DFT results

BeCdSSe [P3m1], neutral Cd vacancy, 36-atom cell, from the pure elements / PET-OMAD-S+D3(BJ) (machine-learned potential) / formation energy: 1.36 eV
Ba2Mg17 [R-3m], neutral Mg vacancy (10-fold site), 38-atom cell, Ba-rich / vdW-DF-cx (remark: doubtful: it includes the strain energy of another functional's geometry) / formation energy: 0.93 eV
SnPd4Ba2Sb3 [#115], point defect V(Sb)⁰ (5-fold site), 30-atom host supercell, chemical potentials taken from the elemental phases / SevenNet-0 (machine-learned potential) / formation energy: 1.97 eV
Ga2In2STe5 [#8], point defect S(Te)⁰ (next to 1 Ga and 2 In), 30-atom host supercell, chemical potentials taken from the elemental phases / LDA (remark: doubtful: it includes the strain energy of another functional's geometry) / formation energy: -0.48 eV